Computed values

NiGaSn (F-43m), Si-on-Ga substitution ($\mathrm{Si_{Ga}}$), 1/8 substitution / MACE-MPA-0 (machine-learned potential) / substitution energy: 0.4 eV
CaCuO2 (P4/mmm), Ag substituting for Ca, 1 in 8 / r2SCAN / substitution energy: 6.7 eV
PtMn (P4/mmm), Nb substituting for Mn, 1 in 16 / r2SCAN (remark: doubtful) / substitution energy: 0.4 eV
Y$_5$Ni$_2$Te (Fmmm), I-on-Te substitution ($\mathrm{I_{Te}}$), 1/4 substitution / vdW-DF-cx (remark: doubtful: it includes the strain energy of another functional's geometry) / substitution energy: 0.5 eV
Ba$_2$CuO$_3$ (Immm), Bi-on-Cu substitution ($\mathrm{Bi_{Cu}}$), 1/5 substitution / BEEF-vdW (remark: doubtful: it includes the strain energy of another functional's geometry) / substitution energy: 0.1 eV
Ba2Pt8As (Cm), Sr substituting for Ba, 1 in 6 / PBEsol / substitution energy: -0.1 eV
BaAgSbSe$_3$ (P2$_1$/m), Mg-on-Sb substitution ($\mathrm{Mg_{Sb}}$), 1/4 substitution / PBEsol / substitution energy: -1.6 eV
Y$_3$BiO$_6$ (R-3), La-on-Y substitution ($\mathrm{La_{Y}}$), 1/12 substitution / vdW-DF2 (remark: doubtful: it includes the strain energy of another functional's geometry) / substitution energy: 0.4 eV